Simulation summary

1. monoclinic CsGaSe3 [P21/c, monoclinic], As_Se center, Wyck. 4e, frac. coords [0.05, 0.68, 0.86]: r2SCAN+rVV10 with HSE06 band edges full width at half maximum of the emission band at room temperature for electron capture at charge 0 0.56 eV
2. orthorhombic CdGaON [Pca21, orthorhombic], Co_Ga center: r2SCAN with HSE06 band edges emission FWHM at room temperature for hole capture in charge state 0 0.37 eV
3. guanajuatite (Bi2Se3), vanadium substituting for bismuth, 4c site (0.34, 0.25, 0.96): r2SCAN+rVV10 with HSE06 band edges full width at half maximum of the emission band at room temperature for electron capture at charge +1 0.35 eV
4. orthorhombic ZrO2 [Pca21, orthorhombic], B_O center, 4a position with (x, y, z) = (0.23, 0.96, 0.75): r2SCAN with HSE06 band edges (remark: further charges may be stable) emission FWHM at room temperature for hole capture in charge state +1 0.60 eV
5. AlN, Zn_Al center: HSE06 (remark: further charges may be stable) full width at half maximum of the emission band at room temperature for electron capture at charge 0 0.54 eV
6. monoclinic Mg2Ge3O8 [C2/m, monoclinic], Ge_Mg center: r2SCAN with HSE06 band edges (remark: further charges may be stable) emission FWHM at room temperature for hole capture in charge state 0 0.73 eV
7. MgIn2S4 [Fd-3m], Co on Mg's site: r2SCAN with HSE06 band edges full width at half maximum of the emission band at room temperature for electron capture at charge +1 0.34 eV
8. rhombohedral BaZr4(PO4)6 [R-3, rhombohedral], Ba_Zr center, 6c site (0, 0, 0.15): r2SCAN with HSE06 band edges (remark: further charges may be stable) full width at half maximum of the emission band at room temperature for electron capture at charge -1 0.89 eV
9. 4H-SiC [P63mc, hexagonal], Pb_C center, Wyck. 2b, frac. coords. 1/3 2/3 0.44: r2SCAN with HSE06 band edges full width at half maximum of the emission band at room temperature for electron capture at charge +1 0.41 eV
10. tetragonal Cu2BeSnSe4 [I-4, tetragonal], H_i center: r2SCAN with HSE06 band edges emission FWHM at room temperature for hole capture in charge state -1 0.22 eV
11. tetragonal Li4UO5 [I4/m, tetragonal], Cl_O center, Wyck. 8h, x/a = 0.09, y/b = 0.71, z/c = 0: r2SCAN with HSE06 band edges emission FWHM at room temperature for hole capture in charge state 0 0.63 eV
12. trigonal CaMg2N2 [P-3m1, trigonal], Va_Mg center: r2SCAN with HSE06 band edges full width at half maximum of the emission band at room temperature for electron capture at charge -1 0.47 eV
13. cubic MgZn3S4 [P-43m, cubic], Li_Zn center: r2SCAN with HSE06 band edges (remark: further charges may be stable) full width at half maximum of the emission band at room temperature for electron capture at charge 0 0.44 eV
14. strontianite (SrCO3), Cu_i center: r2SCAN with HSE06 band edges emission FWHM at room temperature for hole capture in charge state -1 0.78 eV
15. Bi3TaO7 [P-1], O vacancy, site 2i at 0.47 0.38 0.69: r2SCAN with HSE06 band edges emission FWHM at room temperature for hole capture in charge state 0 0.63 eV
16. orthorhombic Y3O4Br [Cmcm, orthorhombic], Se_Br center: r2SCAN with HSE06 band edges full width at half maximum of the emission band at room temperature for electron capture at charge 0 0.50 eV
17. beta-GeS2 [P21/c], N on S's site, site 4e at 0.07 0.17 0.6: r2SCAN+rVV10 with HSE06 band edges full width at half maximum of the emission band at room temperature for electron capture at charge 0 0.44 eV
18. scheelite-type SrZnF4, S_F center: r2SCAN with HSE06 band edges (remark: further charges may be stable) full width at half maximum of the emission band at room temperature for electron capture at charge 0 0.74 eV
19. chalcopyrite ZnSiAs2 [I-42d, tetragonal], As_Zn center: r2SCAN with HSE06 band edges emission FWHM at room temperature for hole capture in charge state 0 0.40 eV
20. monoclinic Ba2Mg3F10 [C2/m, monoclinic], O_F center, Wyckoff 4i, at 0.37 0 0.26 in direct coordinates: r2SCAN with HSE06 band edges full width at half maximum of the emission band at room temperature for electron capture at charge 0 0.80 eV
21. rhombohedral NaBa3TaO6 [R-3c, rhombohedral], N_O center: r2SCAN with HSE06 band edges full width at half maximum of the emission band at room temperature for electron capture at charge 0 0.65 eV
22. monoclinic Ga2S3, Mg_Ga center, 4a position with (x, y, z) = (0, 0.07, 0): r2SCAN with HSE06 band edges (remark: further charges may be stable) full width at half maximum of the emission band at room temperature for electron capture at charge 0 0.38 eV
23. tetragonal CuAl3P2Se2 [P-4m2, tetragonal], Co_Cu center: r2SCAN with HSE06 band edges (remark: further charges may be stable) emission FWHM at room temperature for hole capture in charge state 0 0.22 eV
24. monoclinic CaZn3O4 [Cm, monoclinic], N_O center, 2a position with (x, y, z) = (0.31, 0, 0.29): r2SCAN with HSE06 band edges (remark: further charges may be stable) emission FWHM at room temperature for hole capture in charge state -1 0.43 eV
25. rutile TiO2 [P42/mnm], N on O's site: r2SCAN with HSE06 band edges (remark: further charges may be stable) full width at half maximum of the emission band at room temperature for electron capture at charge 0 0.65 eV
26. monoclinic CdZn2S3 [Cc, monoclinic], S_Cd center: r2SCAN with HSE06 band edges emission FWHM at room temperature for hole capture in charge state -1 0.51 eV
27. rhombohedral MgZrN2 [R-3m, rhombohedral], Va_N center: r2SCAN with HSE06 band edges (remark: further charges may be stable) full width at half maximum of the emission band at room temperature for electron capture at charge +3 0.48 eV
28. Ca2GeO4 [Pnma], Al on Ge's site: HSE06 (remark: further charges may be stable) full width at half maximum of the emission band at room temperature for electron capture at charge 0 0.78 eV
29. monoclinic TaVO5 [P21/c, monoclinic], Ti_Ta center, Wyck. 4e, frac. coords [0.44, 0.75, 0.8]: r2SCAN with HSE06 band edges full width at half maximum of the emission band at room temperature for electron capture at charge 0 0.50 eV
30. O'-form P2O5, F_O center, 4c site (0.14, 0.25, 0.66): r2SCAN+rVV10 with HSE06 band edges emission FWHM at room temperature for hole capture in charge state -1 0.97 eV
31. monoclinic SnSiSe3 [P21/c, monoclinic], Sb_Sn center: r2SCAN+rVV10 with HSE06 band edges (remark: further charges may be stable) emission FWHM at room temperature for hole capture in charge state -1 0.49 eV
32. Mg2Cd2TeSe3 [C2], F on Se's site, site 4c at 0.25 0.24 0.26: r2SCAN+rVV10 with HSE06 band edges emission FWHM at room temperature for hole capture in charge state -1 0.39 eV